Q: What does DFT (r2SCAN) give for orthorhombic Bi3AuCu2Sr6 (space group Immm)?
A: The volume is 31.4 Å³/atom.

Task: estimate the DFT (PBEsol) result for HfCo2Cu (space group P4/mmm).
Answer: volume 12.6 Å³/atom

Task: estimate the DFT (PBEsol) result for orthorhombic SnSiO4 (space group C222_1).
Answer: volume 16.2 Å³/atom

Task: estimate the hybrid DFT (HSE06) result for monoclinic Pt7CoGe2 (space group Cm).
Answer: volume 16.0 Å³/atom

Q: What does GAM give for In6Bi3Te2Se (space group C2/m)?
A: The volume is 34.3 Å³/atom.

Q: What does PET-OMAD-S+D3(BJ) (machine-learned potential) give for triclinic InSe (space group P-1) (remark: doubtful: it relaxed to a cell whose proportions differ from the given one's by over 8%)?
A: The volume is 23.8 Å³/atom.

Task: estimate the DFT (r2SCAN) result for wurtzite-derived Mg2SbN3 (-0.8% axial strain in the [001] direction).
Answer: volume 13.4 Å³/atom

Q: What does DFT (r2SCAN) give for tetragonal Pd3CaGe (space group P4mm)?
A: The volume is 18.5 Å³/atom.

Q: What does DFT (r2SCAN) give for orthorhombic Nb2TaAsSb2 (space group Imm2)?
A: The volume is 20.1 Å³/atom.

Task: estimate the SCAN+rVV10 result for rhombohedral InBNP (space group R3m) (pressure: 10 GPa).
Answer: volume 12.9 Å³/atom

Q: What does DFT-LDA give for tetragonal SnSi2 (space group I-4m2)?
A: The volume is 23.9 Å³/atom.

Task: estimate the DFT (PBEsol) result for rhombohedral PtMg2Sr (space group R3m).
Answer: volume 25.6 Å³/atom